DFT results

Compound & Space group & Case & Method & Remark & Substitution energy [eV] \\
\hline
trigonal C2 Ge2 Sc3 Zr1 & P3m1, trigonal & substitutional Ti on the Sc site (site 1 of 3), 1 out of 12 & PET-OMAD-S (machine-learned potential) & - & -0.43 \\
cubic double perovskite Ba$_2$UZnO$_6$ & - & substitutional Sr on the Ba site, 1 out of 8 & PET-MAD-S 1.6 (machine-learned potential) & - & 0.34 \\
6R-TaS2 & R3m & As substituting for Ta (site 2 of 2), 1 in 8 & LDA+SOC & doubtful: it includes the strain energy of another functional's geometry & 4.35 \\
K2NaIrH6 & Fm-3m & Cd substituting for Ir, 1 in 4 & MS2 & doubtful: it includes the strain energy of another functional's geometry & 3.94 \\